Computed values

Compound & Space group & Case & Method & Remark & Result \\
\hline
aluminum oxide & R-3c & decohesion between adjacent (01-11) planes, corundum-type structure, a corrugated cut whose sides interlock by 0.44 Å, with O outermost on both sides & r²SCAN+rVV10 on r²SCAN geometries & not checked against measurements; this cut was chosen for its relaxed work, and a flat one may break fewer bonds & rigid W_sep (both faces together, unrelaxed) 7.12 J/m²; rigid-block cohesive strength estimated at the separation of maximum traction in r2SCAN 50.6 GPa \\
indium phosphide & F-43m & decohesion between adjacent (100) planes, split across an interplanar gap of 1.48 Å, exposing phosphorus on one face and indium on the opposite face & r²SCAN+rVV10 on r²SCAN geometries & not checked against measurements; may depend on the slab's thickness & rigid W_sep (both faces together, unrelaxed) 3.85 J/m² \\